Computed values

[r2SCAN meta-GGA] Ag3Sn (Pmm2): spectral width of the indefinite-permittivity range = 0.00 eV, interband ε_2 averaged over 800–2500 nm = 38